DFT results

- the reaction Mo(HCl)NCl2* → MoNCl2* + HCl* on Mo/N-terminated β-Mo2N(001): rev-vdW-DF2 (remark: this method puts whole depositions too far uphill; a bond is so stretched that an adsorbate may be little more than its pieces) energy change of the surface reaction, each species adsorbed on its own -0.01 eV